Calculated properties

DFT (r2SCAN) predicts that Ni_Sn in orthorhombic Pd2Sn (sublattice concentration 1/8) has a density of electronic states g(E) within roughly 0.4 eV on either side of the Fermi level of 0.473 states/eV per atom.

mTASK gives Rb2InGaAs2O in Cm, monoclinic (remark: doubtful) a mh* (harmonic average over directions) of 0.513 m₀.

hybrid DFT (HSE06) gives SrAs2O6 in P63/mcm, hexagonal a theoretical Eg of 5.7 eV.

DFT (r2SCAN) predicts that Gd_Ba in scheelite-type barium tungstate in I41/a, tetragonal (Gd doping level: 12.5%) has a largest on-site spin moment of 6.985 μ_B.